We ran r²SCAN on La3Cu9Ga2 [Immm] and found that its (ρλ)_max (worst transport axis) is 21.8 ×10⁻¹⁶ Ω m².

When Mg2Au3Sn [P4/mmm] is calculated with r²SCAN (remark: metallic, and in good metals electrons carry most of the heat), the B/G is 4.52, the longitudinal elastic wave velocity (vl) is 3.23 km/s, the sound velocity vT (shear mode) is 1.33 km/s, the Debye-averaged speed of sound is 1.51 km/s, the θD is 169 K and the minimum lattice thermal conductivity κ_min is 0.46 W/(m·K).

We ran HSE on U2NpO6 [P-3m1] and found that its calculated band-gap energy is 1.74 eV.

We ran r²SCAN on In3Sn [C2/m] and found that its spectral reflectance R(λ) at 450 nm is 88 %, its spectral reflectance R(λ) at 550 nm is 88 %, its spectral reflectance R(λ) at 633 nm is 88 % and its spectral reflectance R(λ) at 650 nm is 87 %.

When Ni2SnBi [Pmmn] is calculated with r²SCAN, the principal component of the electric field gradient at the nickel site is -2.34 ×10²¹ V/m², the asymmetry parameter η of the Ni EFG tensor is 0.02, the absolute value of eQV_zz/h at the nickel nucleus is 9.15 MHz, the max. NQR freq. (Ni) is 4.58 MHz, the principal component of the electric field gradient at the tin site is 10.7 ×10²¹ V/m² and the asymmetry parameter η of the Sn EFG tensor is 0.02.

When MgBeTe2 [Pmn21] is calculated with r2SCAN+rVV10 shifted to the HSE06 gap, the static refractive index n(0) is 2.45, the high-frequency dielectric constant is 5.99, the n at 589 nm is 2.59, the birefringence Δn at long wavelengths is 0.026, the birefringence at a wavelength of 589 nm is 0.032 and the energy at which direct absorption first reaches 1 per micrometre is 3.74 eV.

When Cs2PdBrCl3 [Amm2] is calculated with r2SCAN+rVV10, the formation energy is -1.61 eV/atom.

When cubic quadruple perovskite PbMn7O12 is calculated with r2SCAN+U, the shear modulus is 72.7 GPa, the elastic modulus (E) is 194 GPa, the Poisson coefficient is 0.33, the D_calc is 6.30 g cm⁻³, the bulk modulus B is 196 GPa and the universal anisotropy is 0.00.

We ran r²SCAN on Dy4Co3Ga16 [P4/mmm] and found that its formation energy is -0.53 eV/atom.

We ran r2SCAN+U+rVV10 on LiTlFeBr4 [I-4] and found that its formation energy is -1.07 eV/atom.

When LiTl2MoF6 [Fm-3m] is calculated with r2SCAN+U, the volume is 14.6 Å3/atom.

When Cu5Au6Si [Immm] is calculated with r²SCAN, the ⟨q_Bader⟩(Cu) is 0.37 e, the ⟨q_Bader⟩(Au) is -0.44 e and the ⟨q_Bader⟩(Si) is 0.80 e.